Calculated properties

Ba3ZrTi2O9 (Cmmm), -1.6% uniaxial strain along [100] / DFT (PBE) / lattice parameter a 5.696 angstrom / lattice parameter b 17.42 angstrom / unit-cell parameter c 4.141 angstrom / crystallographic density Dx 6.006 g cm⁻³ / mean nearest-neighbour (NN) spacing 2.172 angstrom / minimum first-shell coordination distance d_min of O 1.969 angstrom
BiFeSrBaO6 (F-43m, cubic) / TPSS (remark: not the ground state) / magnetization M 0.29 Bohr magnetons per atom